Simulation summary

crystal, space group, method, result
Y5Rh6In, No. 71, DFT-r2SCAN, plasma energy 3.62 eV; root mean square (RMS) electron velocity on the Fermi surface 4.92 ×10⁵ m/s; resistivity–mean free path product (ρλ) 20.0 ×10⁻¹⁶ Ω m²; minimum plasma energy ħω_p 3.19 eV; maximum Drude plasma frequency 3.95 eV; product of bulk resistivity and mean free path (ρ0λ) along the optimal axis 17.2 ×10⁻¹⁶ Ω m²
ScZnAl, P63/mmc, DFT-r2SCAN, absorption cross section per unit volume of a small sphere in water from 400 to 700 nm 18 μm²/μm³; absorption cross section per unit volume of a small sphere in water from 700 to 1350 nm 6.4 μm²/μm³
Cu13MnSn3S16, No. 218, DFT-r2SCAN, DOS at EF with SOC 0.39 per eV per atom
Ba2LaBiO6, Fm-3m, DFT-r2SCAN, number of 5p electrons per barium atom in filled states 5.9; DOS-weighted average of E − E_VBM over occupied Ba 5p states -11.29 eV; number of 5d electrons per lanthanum atom in filled states 1.4; DOS-weighted average of E − E_VBM over occupied La 5d states -2.11 eV; number of 4f electrons per lanthanum atom in filled states 0.3; DOS-weighted average of E − E_VBM over occupied La 4f states -1.11 eV
Sr2Au4Ge3Si, No. 115, DFT-r2SCAN, ε1 at 633 nm -5.0; Im(ε) at 633 nm 12
Pd5SiBi, No. 123, DFT-r2SCAN, bulk modulus K 152 GPa
NbVPd, P-1, DFT-r2SCAN, shear modulus μ 54.0 GPa; Young's modulus (Y) 148 GPa; Poisson's ratio (μ) 0.37; calculated density 9.04 g/cm³; incompressibility K 194 GPa; universal anisotropy factor AU 1.2
SrGaTcO5, No. 15, DFT-r2SCAN, mean atomic volume 13.2 A^3/atom
WFe3Al2, P4/mmm, DFT-r2SCAN, wavelength of the dip in R(λ) 400 nm; reflectivity at the bottom of the spectral dip 43 %
ScZrRuAl, No. 99, DFT-r2SCAN, stiffness matrix element C11 224 GPa; stiffness matrix element C12 76.2 GPa; stiffness matrix element C13 100 GPa; stiffness matrix element C33 141 GPa; stiffness matrix element C44 82.8 GPa; stiffness matrix element C66 85.5 GPa
CaLaPd2In4, No. 38, DFT-r2SCAN, magnitude of CQ(La) 40.5 MHz; highest La NQR frequency 8.66 MHz
Ba3FeNb2O9, No. 12, r²SCAN+U, number of 2p electrons per oxygen atom in filled states 5.0; DOS-weighted average of E − E_VBM over occupied O 2p states -3.62 eV
Rb3Ac2PaTe6, C2/m, r²SCAN+rVV10, mean net atomic charge of Rb from Bader analysis 0.78 e; mean net atomic charge of Ac from Bader analysis 1.89 e; mean net atomic charge of Pa from Bader analysis 1.85 e; mean net atomic charge of Te from Bader analysis -1.33 e
K3Na3PuI8, R-3m, r²SCAN+U, μ0M 0.11 T
Ba4GeSb4, No. 137, r²SCAN+rVV10, formation energy relative to the convex hull 31 meV per atom; cohesive energy 3.74 eV/atom; calculated density 5.19 g/cm³; ΔHf (incl. SOC) -1.062 eV/atom
Nb2VRh9, P4/mmm, DFT-r2SCAN, ε2^inter(3 eV) 30; ε2^inter(5 eV) 7.4